Relaxed structures from a DFT study of these cases:
- SiH3(NSi2H6) adsorbed on a full inhibitor layer of aniline (bound by aniline → C6H6N* + ½ H2; 4.5 per nm²) on bare TiN(100)
- the reaction SiH3(NSi2H6) → SiH2(NSi2H6)* + H* at a full inhibitor layer of aniline (bound by aniline → C6H6N* + ½ H2; 4.5 per nm²) on bare TiN(100)
- the reaction [C6H6N]* + SiH3(NSi2H6) → NSi2H6* + [C6H6N]SiH3 at a full inhibitor layer of aniline (bound by aniline → C6H6N* + ½ H2; 4.5 per nm²) on bare TiN(100)
- SiH3(NSi2H6) adsorbed on a full inhibitor layer of aniline (bound by aniline → C6H6N* + ½ H2; 4.5 per nm²), less one molecule per cell, on bare TiN(100)
- the reaction SiH3(NSi2H6) → SiH3* + NSi2H6* at a full inhibitor layer of aniline (bound by aniline → C6H6N* + ½ H2; 4.5 per nm²), less one molecule per cell, on bare TiN(100)
- the reaction [C6H6N]* + SiH3(NSi2H6) → NSi2H6* + [C6H6N]SiH3* at a full inhibitor layer of aniline (bound by aniline → C6H6N* + ½ H2; 4.5 per nm²), less one molecule per cell, on bare TiN(100)

They can include metastable forms and reference structures, such as a clean host or a free molecule. Learned potentials proposed many of the starting structures, and made any amorphous part.

A slab (C48H57N89Si3Ti80), relaxed in r2SCAN+rVV10 with the first 80 atoms held:
277
Lattice="13.3585 0 0 0 13.3585 0 0 0 30" pbc="T T F"
N 0 0 6
N 6.679 0 6
Ti 4.676 0.668 6
Ti 11.355 0.668 6
N 2.672 1.336 6
N 9.351 1.336 6
Ti 0.668 2.004 6
Ti 7.347 2.004 6
N 5.343 2.672 6
N 12.023 2.672 6
Ti 3.34 3.34 6
Ti 10.019 3.34 6
N 1.336 4.008 6
N 8.015 4.008 6
Ti 6.011 4.676 6
Ti 12.691 4.676 6
N 4.008 5.343 6
N 10.687 5.343 6
Ti 2.004 6.011 6
Ti 8.683 6.011 6
N 0 6.679 6
N 6.679 6.679 6
Ti 4.676 7.347 6
Ti 11.355 7.347 6
N 2.672 8.015 6
N 9.351 8.015 6
Ti 0.668 8.683 6
Ti 7.347 8.683 6
N 5.343 9.351 6
N 12.023 9.351 6
Ti 3.34 10.019 6
Ti 10.019 10.019 6
N 1.336 10.687 6
N 8.015 10.687 6
Ti 6.011 11.355 6
Ti 12.691 11.355 6
N 4.008 12.023 6
N 10.687 12.023 6
Ti 2.004 12.691 6
Ti 8.683 12.691 6
Ti 0 0 8.112
Ti 6.679 0 8.112
N 4.676 0.668 8.112
N 11.355 0.668 8.112
Ti 2.672 1.336 8.112
Ti 9.351 1.336 8.112
N 0.668 2.004 8.112
N 7.347 2.004 8.112
Ti 5.343 2.672 8.112
Ti 12.023 2.672 8.112
N 3.34 3.34 8.112
N 10.019 3.34 8.112
Ti 1.336 4.008 8.112
Ti 8.015 4.008 8.112
N 6.011 4.676 8.112
N 12.691 4.676 8.112
Ti 4.008 5.343 8.112
Ti 10.687 5.343 8.112
N 2.004 6.011 8.112
N 8.683 6.011 8.112
Ti 0 6.679 8.112
Ti 6.679 6.679 8.112
N 4.676 7.347 8.112
N 11.355 7.347 8.112
Ti 2.672 8.015 8.112
Ti 9.351 8.015 8.112
N 0.668 8.683 8.112
N 7.347 8.683 8.112
Ti 5.343 9.351 8.112
Ti 12.023 9.351 8.112
N 3.34 10.019 8.112
N 10.019 10.019 8.112
Ti 1.336 10.687 8.112
Ti 8.015 10.687 8.112
N 6.011 11.355 8.112
N 12.691 11.355 8.112
Ti 4.008 12.023 8.112
Ti 10.687 12.023 8.112
N 2.004 12.691 8.112
N 8.683 12.691 8.112
Ti 4.699 0.65 10.222
Ti 11.378 0.651 10.222
N 2.678 1.329 10.239
N 9.357 1.329 10.238
Ti 0.67 2.003 10.231
Ti 7.348 2.002 10.231
N 5.337 2.678 10.242
N 12.017 2.679 10.242
Ti 3.311 3.355 10.223
Ti 9.99 3.355 10.223
Ti 6.055 4.686 10.23
Ti 12.736 4.687 10.232
N 4.007 5.343 10.249
N 10.687 5.343 10.248
Ti 1.96 6.003 10.223
Ti 8.64 6.002 10.221
Ti 4.699 7.329 10.221
Ti 11.379 7.329 10.221
N 2.678 8.008 10.238
N 9.358 8.008 10.237
Ti 0.67 8.682 10.231
Ti 7.35 8.683 10.229
N 5.338 9.358 10.241
N 12.017 9.357 10.241
Ti 3.312 10.034 10.222
Ti 9.992 10.035 10.221
Ti 6.056 11.367 10.231
Ti 12.735 11.367 10.23
N 4.007 12.022 10.248
N 10.687 12.023 10.248
Ti 1.961 12.683 10.222
Ti 8.64 12.683 10.222
N 6.677 0.007 10.259
N 13.356 0.007 10.258
N 1.338 4.001 10.256
N 8.017 4 10.255
N 6.677 6.686 10.257
N 13.356 6.686 10.259
N 1.338 10.68 10.254
N 8.018 10.681 10.254
Ti 2.664 1.339 12.225
Ti 9.344 1.34 12.224
Ti 5.349 2.664 12.224
Ti 12.029 2.665 12.224
Ti 4.003 5.346 12.24
Ti 10.679 5.344 12.238
Ti 2.665 8.021 12.223
Ti 9.344 8.02 12.222
Ti 5.352 9.343 12.223
Ti 12.029 9.343 12.223
Ti 4.001 12.023 12.238
Ti 10.682 12.024 12.238
N 4.645 0.668 12.329
N 11.325 0.668 12.329
N 0.671 2.006 12.333
N 7.348 2.003 12.335
N 3.361 3.332 12.338
N 10.039 3.331 12.339
N 6.003 4.678 12.344
N 12.685 4.678 12.344
N 2.015 6.016 12.328
N 8.695 6.016 12.325
N 4.646 7.347 12.328
N 11.325 7.347 12.326
N 0.67 8.685 12.334
N 7.352 8.687 12.328
N 3.361 10.01 12.337
N 10.042 10.01 12.333
N 6.007 11.357 12.339
N 12.683 11.359 12.341
N 2.015 12.696 12.326
N 8.694 12.696 12.326
Ti 1.371 3.999 12.541
Ti 8.045 4 12.536
Ti 6.653 6.67 12.512
Ti 13.329 6.669 12.526
Ti 1.367 10.682 12.534
Ti 8.051 10.68 12.535
Ti 6.649 13.351 12.528
Ti 13.33 13.353 12.521
H 9.506 1.753 14.447
H 2.768 8.407 14.448
H 9.548 8.423 14.438
N 6.576 0.159 14.5
N 13.269 0.185 14.491
H 2.92 1.781 14.457
N 1.436 4.034 14.507
N 8.093 4.046 14.499
N 13.253 6.849 14.493
N 6.603 6.872 14.478
N 1.426 10.74 14.495
N 8.13 10.719 14.496
H 11.832 4.575 14.612
H 5.132 11.258 14.55
H 11.84 11.275 14.613
H 5.169 4.612 14.67
H 7.172 7.674 14.744
H 0.467 0.991 14.773
H 7.129 0.96 14.8
H 1.028 4.911 14.827
H 7.702 4.934 14.813
H 0.447 7.656 14.778
H 1.058 11.639 14.805
H 7.747 11.607 14.818
C 2.507 2.047 15.429
C 9.128 2.045 15.425
C 2.403 8.715 15.426
C 9.153 8.706 15.412
C 11.882 5.127 15.546
C 5.212 11.763 15.508
C 11.893 11.828 15.547
C 1.774 3.243 15.573
C 8.424 3.258 15.568
C 5.196 5.21 15.576
C 12.604 6.336 15.594
C 5.929 6.414 15.584
C 1.736 9.947 15.566
C 8.459 9.923 15.561
C 5.95 12.961 15.593
C 12.621 13.033 15.593
H 9.97 6.956 16.333
H 3.376 0.325 16.358
H 9.989 0.32 16.353
H 3.204 6.965 16.355
C 2.823 1.243 16.515
C 9.457 1.25 16.513
C 2.703 7.911 16.514
C 9.451 7.893 16.496
H 10.835 3.62 16.643
H 4.175 10.213 16.553
H 10.846 10.323 16.648
C 4.695 11.158 16.644
H 4.101 3.775 16.722
C 11.341 4.574 16.699
C 4.62 4.725 16.742
C 11.356 11.276 16.702
C 12.731 0.323 16.84
C 12.704 6.987 16.841
C 6.01 7.126 16.799
H 6.548 8.067 16.818
C 6.091 0.188 16.868
H 13.262 1.267 16.893
C 1.412 3.61 16.889
C 8.091 3.645 16.885
H 13.227 7.935 16.896
C 1.416 10.348 16.883
C 8.124 10.305 16.879
H 6.631 1.124 16.959
H 0.869 4.537 17.042
H 7.568 4.584 17.039
H 7.613 11.249 17.034
H 0.923 11.303 17.032
C 2.442 1.62 17.798
C 9.119 1.654 17.799
C 2.371 8.325 17.799
C 9.099 8.285 17.782
C 11.474 5.215 17.926
C 4.719 5.436 17.934
C 5.419 6.64 17.949
C 4.871 11.733 17.898
C 11.495 11.917 17.929
C 1.745 2.815 17.972
C 8.441 2.86 17.969
C 12.154 6.43 17.982
C 8.445 9.503 17.96
C 1.734 9.553 17.969
C 5.569 12.934 17.994
C 12.181 13.129 17.983
H 2.682 0.984 18.642
H 9.38 1.035 18.649
H 9.333 7.648 18.626
H 2.606 7.696 18.649
H 11.051 4.772 18.82
H 4.237 5.064 18.83
H 4.472 11.248 18.78
H 11.075 11.474 18.824
H 12.29 0.295 18.926
H 5.228 2.512 18.874
H 12.255 6.958 18.925
H 5.494 7.217 18.865
H 5.714 0.041 18.962
H 1.446 3.131 18.965
H 8.175 3.202 18.963
H 8.17 9.832 18.956
H 1.472 9.896 18.964
H 7.663 5.505 20.147
Si 5.042 2.659 20.335
H 3.87 3.528 20.603
H 7.677 1.007 20.848
H 4.793 1.317 20.925
N 6.449 3.322 21.11
H 5.465 5.754 21.123
Si 6.753 5.026 21.22
H 8.981 2.887 21.636
Si 7.654 2.223 21.7
H 7.393 5.319 22.528
H 7.395 1.813 23.103

A slab (C48H57N89Si3Ti80), relaxed in r2SCAN+rVV10 with the first 80 atoms held:
277
Lattice="13.3585 0 0 0 13.3585 0 0 0 30" pbc="T T F"
N 0 0 6
N 6.679 0 6
Ti 4.676 0.668 6
Ti 11.355 0.668 6
N 2.672 1.336 6
N 9.351 1.336 6
Ti 0.668 2.004 6
Ti 7.347 2.004 6
N 5.343 2.672 6
N 12.023 2.672 6
Ti 3.34 3.34 6
Ti 10.019 3.34 6
N 1.336 4.008 6
N 8.015 4.008 6
Ti 6.011 4.676 6
Ti 12.691 4.676 6
N 4.008 5.343 6
N 10.687 5.343 6
Ti 2.004 6.011 6
Ti 8.683 6.011 6
N 0 6.679 6
N 6.679 6.679 6
Ti 4.676 7.347 6
Ti 11.355 7.347 6
N 2.672 8.015 6
N 9.351 8.015 6
Ti 0.668 8.683 6
Ti 7.347 8.683 6
N 5.343 9.351 6
N 12.023 9.351 6
Ti 3.34 10.019 6
Ti 10.019 10.019 6
N 1.336 10.687 6
N 8.015 10.687 6
Ti 6.011 11.355 6
Ti 12.691 11.355 6
N 4.008 12.023 6
N 10.687 12.023 6
Ti 2.004 12.691 6
Ti 8.683 12.691 6
Ti 0 0 8.112
Ti 6.679 0 8.112
N 4.676 0.668 8.112
N 11.355 0.668 8.112
Ti 2.672 1.336 8.112
Ti 9.351 1.336 8.112
N 0.668 2.004 8.112
N 7.347 2.004 8.112
Ti 5.343 2.672 8.112
Ti 12.023 2.672 8.112
N 3.34 3.34 8.112
N 10.019 3.34 8.112
Ti 1.336 4.008 8.112
Ti 8.015 4.008 8.112
N 6.011 4.676 8.112
N 12.691 4.676 8.112
Ti 4.008 5.343 8.112
Ti 10.687 5.343 8.112
N 2.004 6.011 8.112
N 8.683 6.011 8.112
Ti 0 6.679 8.112
Ti 6.679 6.679 8.112
N 4.676 7.347 8.112
N 11.355 7.347 8.112
Ti 2.672 8.015 8.112
Ti 9.351 8.015 8.112
N 0.668 8.683 8.112
N 7.347 8.683 8.112
Ti 5.343 9.351 8.112
Ti 12.023 9.351 8.112
N 3.34 10.019 8.112
N 10.019 10.019 8.112
Ti 1.336 10.687 8.112
Ti 8.015 10.687 8.112
N 6.011 11.355 8.112
N 12.691 11.355 8.112
Ti 4.008 12.023 8.112
Ti 10.687 12.023 8.112
N 2.004 12.691 8.112
N 8.683 12.691 8.112
Ti 4.7 0.651 10.223
Ti 11.379 0.651 10.223
N 2.678 1.329 10.238
N 9.357 1.329 10.238
Ti 0.67 2.003 10.233
Ti 7.349 2.003 10.232
N 5.338 2.678 10.242
N 12.017 2.678 10.242
Ti 3.311 3.355 10.225
Ti 9.99 3.354 10.224
Ti 6.056 4.687 10.231
Ti 12.736 4.687 10.231
N 10.687 5.343 10.249
Ti 1.961 6.004 10.224
Ti 8.64 6.004 10.223
Ti 4.701 7.33 10.224
Ti 11.381 7.331 10.223
N 2.678 8.008 10.239
N 9.358 8.009 10.238
Ti 0.67 8.682 10.234
Ti 7.349 8.682 10.233
N 5.338 9.357 10.242
N 12.017 9.358 10.243
Ti 3.31 10.034 10.224
Ti 9.99 10.035 10.225
Ti 6.056 11.365 10.231
Ti 12.736 11.366 10.231
N 4.007 12.022 10.249
Ti 1.96 12.683 10.223
Ti 8.64 12.684 10.223
N 6.677 0.006 10.259
N 13.356 0.006 10.26
N 1.339 4.002 10.257
N 8.017 4.001 10.255
N 4.008 5.343 10.25
N 6.677 6.686 10.26
N 13.357 6.686 10.261
N 1.338 10.68 10.256
N 8.018 10.681 10.256
N 10.687 12.022 10.25
Ti 2.663 1.342 12.225
Ti 9.341 1.341 12.226
Ti 5.353 2.663 12.224
Ti 12.033 2.663 12.224
Ti 4.003 5.346 12.24
Ti 10.681 5.345 12.238
Ti 2.663 8.02 12.226
Ti 9.344 8.021 12.224
Ti 5.353 9.342 12.225
Ti 12.032 9.343 12.225
Ti 4.001 12.024 12.239
Ti 10.68 12.025 12.24
N 4.645 0.669 12.326
N 11.325 0.669 12.327
N 0.671 2.006 12.33
N 7.35 2.005 12.33
N 3.361 3.332 12.337
N 10.041 3.332 12.332
N 6.006 4.679 12.341
N 12.685 4.679 12.341
N 2.015 6.016 12.326
N 8.696 6.016 12.324
N 4.647 7.348 12.33
N 11.325 7.348 12.327
N 0.671 8.685 12.333
N 7.351 8.685 12.33
N 3.361 10.01 12.335
N 10.04 10.011 12.338
N 6.004 11.358 12.34
N 12.684 11.358 12.342
N 2.016 12.695 12.324
N 8.694 12.695 12.324
Ti 1.37 4.002 12.536
Ti 8.049 4.003 12.529
Ti 6.652 6.669 12.521
Ti 13.328 6.668 12.522
Ti 1.37 10.681 12.536
Ti 8.048 10.681 12.535
Ti 6.648 13.347 12.518
Ti 13.329 13.347 12.518
H 2.862 1.751 14.442
H 9.603 1.773 14.404
H 2.87 8.435 14.433
N 6.575 0.169 14.486
N 13.268 0.177 14.486
N 1.431 4.036 14.501
N 8.119 4.028 14.493
N 13.256 6.847 14.492
N 6.6 6.856 14.492
H 9.513 8.424 14.461
N 1.437 10.718 14.499
N 8.103 10.722 14.498
H 5.157 4.599 14.602
H 11.793 4.594 14.595
H 5.127 11.264 14.604
H 11.837 11.266 14.615
H 0.466 0.983 14.766
H 7.139 0.968 14.772
H 1.035 4.918 14.822
H 7.721 4.903 14.83
H 0.46 7.646 14.782
H 7.162 7.656 14.777
H 1.046 11.602 14.823
H 7.706 11.607 14.81
C 2.47 2.032 15.419
C 9.173 2.013 15.375
C 2.472 8.708 15.409
C 9.149 8.732 15.44
C 8.449 3.212 15.542
C 5.214 5.144 15.539
C 11.872 5.128 15.538
C 5.196 11.809 15.541
C 1.764 3.243 15.567
C 5.958 6.34 15.595
C 12.616 6.322 15.594
C 1.767 9.919 15.562
C 8.447 9.947 15.574
C 11.903 11.815 15.55
C 5.932 13.01 15.588
C 12.634 13.019 15.593
H 3.324 0.301 16.342
H 10.031 0.268 16.268
H 3.323 6.972 16.324
C 9.483 1.185 16.445
H 10.033 7.03 16.389
C 2.792 1.23 16.505
C 2.79 7.9 16.491
C 9.499 7.96 16.538
H 10.822 3.617 16.626
H 4.135 3.652 16.625
H 4.155 10.303 16.642
C 4.659 4.596 16.687
C 11.345 4.561 16.691
H 10.858 10.314 16.656
C 4.669 11.252 16.698
C 11.372 11.264 16.709
C 6.053 0.292 16.838
C 12.755 0.306 16.841
C 6.078 6.977 16.848
H 6.588 1.233 16.891
H 13.289 1.248 16.891
C 1.428 3.624 16.886
C 8.086 3.554 16.863
C 12.751 6.947 16.852
H 6.631 7.907 16.912
H 13.295 7.882 16.914
C 1.425 10.291 16.881
C 8.121 10.351 16.888
H 7.549 4.481 17.033
H 0.908 4.563 17.04
H 0.904 11.229 17.04
H 7.593 11.288 17.03
C 9.108 1.541 17.735
C 2.448 1.626 17.792
C 2.439 8.286 17.779
C 9.182 8.39 17.821
C 8.418 2.736 17.928
C 4.793 5.233 17.917
C 11.512 5.176 17.927
C 4.825 11.883 17.928
C 11.521 11.903 17.935
C 1.773 2.833 17.968
C 5.505 6.429 17.984
C 12.214 6.378 17.994
C 1.763 9.493 17.96
C 8.491 9.59 17.983
C 5.516 13.092 17.984
C 12.213 13.111 17.987
H 9.354 0.895 18.569
H 2.705 1 18.637
H 2.69 7.654 18.622
H 9.481 7.797 18.676
H 11.105 4.717 18.82
H 4.345 4.8 18.802
H 4.414 11.434 18.824
H 11.105 11.46 18.832
H 5.64 0.252 18.929
H 12.331 0.276 18.93
H 8.115 3.034 18.926
H 5.613 6.949 18.93
H 12.347 6.882 18.945
H 1.501 3.163 18.965
H 1.487 9.817 18.958
H 8.235 9.941 18.976
H 8.287 5.658 19.142
H 5.711 2.817 20.318
Si 8.384 5.645 20.62
H 10.082 2.859 20.843
H 9.812 5.791 21.01
H 5.363 5.045 21.186
H 7.61 6.79 21.161
N 7.813 4.151 21.297
Si 6.12 3.782 21.373
Si 8.963 2.96 21.814
H 8.262 1.651 21.888
H 5.785 3.193 22.694
H 9.529 3.277 23.149

A slab (C48H57N89Si3Ti80), relaxed in r2SCAN+rVV10 with the first 80 atoms held:
277
Lattice="13.3585 0 0 0 13.3585 0 0 0 30" pbc="T T F"
N 0 0 6
N 6.679 0 6
Ti 4.676 0.668 6
Ti 11.355 0.668 6
N 2.672 1.336 6
N 9.351 1.336 6
Ti 0.668 2.004 6
Ti 7.347 2.004 6
N 5.343 2.672 6
N 12.023 2.672 6
Ti 3.34 3.34 6
Ti 10.019 3.34 6
N 1.336 4.008 6
N 8.015 4.008 6
Ti 6.011 4.676 6
Ti 12.691 4.676 6
N 4.008 5.343 6
N 10.687 5.343 6
Ti 2.004 6.011 6
Ti 8.683 6.011 6
N 0 6.679 6
N 6.679 6.679 6
Ti 4.676 7.347 6
Ti 11.355 7.347 6
N 2.672 8.015 6
N 9.351 8.015 6
Ti 0.668 8.683 6
Ti 7.347 8.683 6
N 5.343 9.351 6
N 12.023 9.351 6
Ti 3.34 10.019 6
Ti 10.019 10.019 6
N 1.336 10.687 6
N 8.015 10.687 6
Ti 6.011 11.355 6
Ti 12.691 11.355 6
N 4.008 12.023 6
N 10.687 12.023 6
Ti 2.004 12.691 6
Ti 8.683 12.691 6
Ti 0 0 8.112
Ti 6.679 0 8.112
N 4.676 0.668 8.112
N 11.355 0.668 8.112
Ti 2.672 1.336 8.112
Ti 9.351 1.336 8.112
N 0.668 2.004 8.112
N 7.347 2.004 8.112
Ti 5.343 2.672 8.112
Ti 12.023 2.672 8.112
N 3.34 3.34 8.112
N 10.019 3.34 8.112
Ti 1.336 4.008 8.112
Ti 8.015 4.008 8.112
N 6.011 4.676 8.112
N 12.691 4.676 8.112
Ti 4.008 5.343 8.112
Ti 10.687 5.343 8.112
N 2.004 6.011 8.112
N 8.683 6.011 8.112
Ti 0 6.679 8.112
Ti 6.679 6.679 8.112
N 4.676 7.347 8.112
N 11.355 7.347 8.112
Ti 2.672 8.015 8.112
Ti 9.351 8.015 8.112
N 0.668 8.683 8.112
N 7.347 8.683 8.112
Ti 5.343 9.351 8.112
Ti 12.023 9.351 8.112
N 3.34 10.019 8.112
N 10.019 10.019 8.112
Ti 1.336 10.687 8.112
Ti 8.015 10.687 8.112
N 6.011 11.355 8.112
N 12.691 11.355 8.112
Ti 4.008 12.023 8.112
Ti 10.687 12.023 8.112
N 2.004 12.691 8.112
N 8.683 12.691 8.112
Ti 4.707 0.64 10.218
Ti 11.38 0.659 10.211
N 2.682 1.322 10.226
N 9.359 1.328 10.243
Ti 0.672 2.007 10.222
Ti 7.357 1.993 10.221
N 5.344 2.671 10.233
N 12.017 2.676 10.24
Ti 3.318 3.347 10.203
Ti 9.994 3.374 10.232
N 1.34 4 10.25
Ti 6.057 4.684 10.224
Ti 12.721 4.682 10.243
N 4.013 5.338 10.233
Ti 1.975 5.997 10.223
Ti 8.656 6.014 10.234
N 13.352 6.687 10.25
Ti 4.697 7.328 10.201
N 2.673 8.012 10.231
Ti 0.652 8.698 10.248
Ti 7.358 8.688 10.225
N 5.333 9.359 10.234
Ti 3.3 10.041 10.211
Ti 9.993 10.028 10.227
N 8.016 10.678 10.229
Ti 6.074 11.36 10.239
Ti 12.729 11.358 10.234
Ti 1.956 12.679 10.218
Ti 8.636 12.658 10.231
N 6.683 -0.001 10.262
N 13.355 0.008 10.263
N 8.018 4.004 10.256
N 10.687 5.353 10.256
N 6.673 6.684 10.256
Ti 11.338 7.348 10.291
N 9.35 8.019 10.258
N 12.012 9.356 10.254
N 1.333 10.685 10.259
N 4.011 12.018 10.253
N 10.687 12.027 10.252
Ti 2.674 1.334 12.205
Ti 9.357 1.369 12.228
Ti 5.355 2.655 12.211
Ti 12.049 2.67 12.226
Ti 3.978 5.341 12.223
Ti 2.682 8.045 12.213
Ti 5.343 9.354 12.206
Ti 3.998 12.023 12.243
Ti 10.654 12.05 12.232
N 4.647 0.655 12.306
N 11.327 0.672 12.329
N 0.689 2.017 12.31
N 7.357 2 12.3
N 3.379 3.308 12.296
N 5.999 4.665 12.338
Ti 10.653 5.285 12.31
N 8.663 6.037 12.339
Ti 0.11 6.586 12.323
N 4.627 7.347 12.286
Ti 9.198 8.079 12.323
N 7.261 8.693 12.298
Ti 12.073 9.422 12.307
N 3.356 10.015 12.341
N 10.046 10.069 12.271
N 2.023 12.699 12.317
N 8.698 12.669 12.34
N 10.032 3.331 12.362
N 12.705 4.657 12.351
N 2.031 6.008 12.353
N 11.328 7.364 12.416
N 0.683 8.68 12.35
N 6.024 11.345 12.362
N 12.681 11.376 12.39
Ti 1.4 3.961 12.528
Ti 8.023 3.986 12.534
Ti 6.605 6.626 12.505
Ti 1.379 10.691 12.548
Ti 6.674 13.335 12.492
Ti 13.327 13.35 12.521
Ti 8.103 10.575 12.903
H 8.813 9.049 13.871
H 10.905 5.796 14.142
H 11.936 8.882 14.13
Si 11.45 7.306 14.19
N 6.582 0.383 14.446
H 2.906 1.567 14.378
N 0.018 0.373 14.471
H 9.733 1.901 14.503
N 1.697 4.019 14.481
N 8.024 3.983 14.5
N 6.386 6.793 14.471
H 2.578 8.367 14.472
N 1.453 10.808 14.515
H 0.604 1.2 14.554
H 5.267 4.349 14.584
N 13.121 6.778 14.631
H 5.271 11.423 14.619
H 7.045 1.258 14.68
H 6.769 7.694 14.743
N 8.135 11.161 14.746
H 8.095 12.181 14.675
H 7.549 4.83 14.807
H 1.402 4.925 14.834
H 0.321 7.61 14.832
H 1.091 11.714 14.813
H 12.228 4.239 14.968
H 11.906 11.614 15.187
C 2.652 1.947 15.365
C 9.317 2.168 15.474
C 2.106 3.233 15.529
C 5.255 4.898 15.518
C 2.422 8.789 15.462
C 5.293 11.995 15.541
C 8.45 3.268 15.587
C 5.773 6.207 15.558
N 10.523 7.66 15.588
C 1.838 10.065 15.594
H 10.485 10.264 15.565
C 5.955 13.235 15.562
C 12.879 0.093 15.723
H 7.775 8.735 15.815
C 12.473 4.741 15.894
H 9.908 5.17 15.914
C 13.019 6.023 15.862
C 12.124 12.305 15.995
C 8.125 10.822 16.089
H 3.31 0.128 16.27
Si 11.031 9.144 16.34
H 12.507 9.277 16.344
C 2.929 1.126 16.445
H 3.254 7.067 16.412
H 10.439 0.652 16.465
Si 9.647 6.475 16.508
H 8.195 6.726 16.468
C 7.891 9.523 16.546
C 9.76 1.483 16.593
H 0.32 1.885 16.591
H 4.571 3.214 16.633
C 2.826 8.05 16.561
C 4.873 4.251 16.684
H 4.372 10.439 16.681
C 4.819 11.425 16.714
H 8.55 12.824 16.727
C 6.036 0.557 16.792
C 13.145 0.969 16.792
H 6.534 1.52 16.826
C 5.734 6.872 16.799
H 6.023 7.912 16.84
C 1.965 3.685 16.857
C 8.073 3.65 16.895
C 1.664 10.548 16.911
H 7.429 4.511 17.02
H 1.626 4.698 17.027
H 11.732 3.157 17.116
C 12.21 4.127 17.112
C 13.341 6.648 17.069
H 0.386 7.65 17.061
H 1.213 11.525 17.051
C 8.357 11.813 17.054
C 11.697 12.046 17.29
H 11.073 11.191 17.503
C 2.717 1.575 17.743
C 2.664 8.555 17.847
H 10.587 9.114 17.751
C 9.36 1.862 17.869
C 2.252 2.87 17.936
C 4.924 4.897 17.914
H 10.069 6.514 17.93
C 7.858 9.236 17.904
C 4.94 12.092 17.928
C 8.519 2.962 18.007
C 5.336 6.224 17.955
C 2.066 9.804 18.005
C 5.542 13.347 17.951
C 12.738 0.686 18.081
H 7.687 8.216 18.226
C 12.527 4.752 18.308
C 13.115 6.01 18.281
C 12.015 12.887 18.348
C 8.326 11.525 18.406
H 2.917 0.92 18.581
H 9.721 1.318 18.733
H 2.976 7.972 18.704
H 4.636 4.372 18.816
C 8.069 10.232 18.848
H 4.579 11.632 18.839
H 5.641 0.53 18.886
H 12.981 1.384 18.875
H 2.105 3.257 18.938
H 5.35 6.767 18.894
H 8.207 3.294 18.991
H 1.918 10.212 18.999
H 8.494 12.326 19.117
H 0.012 6.523 19.201
H 12.308 4.265 19.251
H 11.678 12.653 19.35
H 8.043 10.001 19.906
